First-principles data

Task: estimate the r2SCAN meta-GGA result for an O atom (bonded to 1 In, 1 Ga and 1 Zn at 1.83 to 2.09 Å) in amorphous InGaZnO4 with a low mass density of 5.53 g cm⁻³ (defect-free quenched configuration #1) (remark: such values missed their lab check; a learned potential made the glass).
Answer: oxygen-17 quadrupolar coupling C_Q 4.20 MHz and EFG asymmetry parameter η 0.43